Computed values

We ran hybrid DFT (HSE06) on Cu2GaZr (space group Fm-3m, no. 225) and found that its E_form is -0.4 eV atom⁻¹. When PdNiF6 (space group R-3) is calculated with DFT-PBEsol, the E_form is -1.5 eV atom⁻¹.